DFT results

crystal & space group & system & method & remark & result & experiment \\
\hline
Zn2PAt & I-42d & (110) surface, 6.3 Å film & HSE12 & - & electron affinity 3.44 eV & - \\
AuCu2Zn & - & (110) film, about 9 Å thick ({101} on the underlying tetragonal axes) & GGA-PBEsol & - & work function 4.96 eV & - \\
Ta$_5$Cu$_4$Ge$_4$ & I4/m & - & HSE12s & - & calculated band gap 0.00 eV & - \\
Ta$_4$W$_3$Mo$_4$ & C2/m & - & r²SCAN & - & volume 16.4 Å³/atom & - \\
In$_3$Ga$_3$SSe$_5$ & Cm & - & r2SCAN+rVV10 & - & volume 26.6 Å³/atom & - \\
CuBC$_4$N$_4$ (copper(I) tetracyanoborate) & P-43m & - & DD-RSH-CAM & - & calculated widest gap near the Fermi level 7.297 eV; calculated gap between filled and empty levels 7.297 eV & - \\
Mo4Fe3 & Cmmm & neutral Mo vacancy (14-fold site), 42-atom cell & GGA-PBEsol & doubtful & mean outward shift of the defect site's first shell of neighbours -0.041 Å; largest shift of a host atom 0.266 Å & - \\
CaCo$_2$P$_2$(100) surface & P4/nmm & film thickness 3.8 Å & PBEsol+SOC & - & net moment 0.19 μB/atom & - \\
La$_4$Pd$_2$Sn$_5$(110) surface & C2/m & film thickness 4.3 Å & r²SCAN & - & mean distance to the nearest neighbour 2.815 Å; distance between the film's outermost nuclei 2.845 Å; shortest distance between two atoms 2.672 Å & - \\
Pb$_5$SnS$_6$ & C2/m & neutral tin self-interstitial, 36-atom supercell, referenced to the pure elements & GGA-PBEsol & - & defect formation energy 2.40 eV & - \\
Nb$_6$CS$_7$ & P1 & pair arrangement: intermediate & HSE & - & calculated gap between filled and empty levels 0.052 eV & - \\
CoNiCu2 & P-6m2 & - & MACE-MPA-0 (machine-learned potential) & without LO-TO splitting & top optical phonon 249 cm-1 & - \\
HfV$_2$O$_7$ (hafnium pyrovanadate) & Pa-3 & - & r²SCAN & - & energy of formation -2.92 eV/atom & - \\
V$_2$CuGa & P2$_1$/m & - & GGA-PBEsol & - & lowest optical phonon at the zone centre (negative if imaginary) 77.88 cm⁻¹ & - \\
Sr$_4$SnO$_6$ & R-3c & bismuth atom occupying a tin lattice site, 1 in every 4 substituted & SevenNet-l3i5 (machine-learned potential) & - & substitution energy 2.50 eV & - \\
Pb$_3$CdSSe$_3$ & - & two-dimensional structure & HSE & doubtful & electron affinity 3.18 eV & - \\
Ti$_2$ZnAl & P4/mmm & neutral interstitial carbon, 32-atom supercell & LDA & doubtful: the average over energy may be far from the value at the Fermi level itself, and can even change the other way & density of states within about 0.4 eV of the Fermi level 0.864 states/eV per atom & - \\
GaAl$_2$PSb$_2$ & Cm & - & HISS & - & calculated widest gap near the Fermi level 1.718 eV; calculated gap between filled and empty levels 1.718 eV & - \\
MgCu2TiS4 & I-4 & - & PBEsol+DMFT & - & calculated band gap 0.85 eV & - \\
Sc4SbTe3 & C2/m & I substituting for Te (site 1 of 2), 1 in 18 & HSE & - & density of states within about 0.4 eV of the Fermi level 0.530 states/eV per atom & - \\
Ti3MoNi2 & P4/mmm & (110) surface, 6.6 Å film & r²SCAN & - & work function 4.38 eV & - \\
β-silicon nitride & - & - & r²SCAN & - & lattice constant a 7.604 Å; lattice constant c 2.905 Å & a = 7.608, c = 2.91 Å (β) \\
In$_2$AsSb & P4/nmm & - & GGA-PBEsol & - & density of states within about 0.4 eV of the Fermi level 0.396 states/eV per atom & - \\
IrCuIn$_4$ & P4/mmm & neutral vacant copper site, 24-atom supercell, referenced to the pure elements & HSE & doubtful: it includes the strain energy of another functional's geometry & defect formation energy 0.40 eV & - \\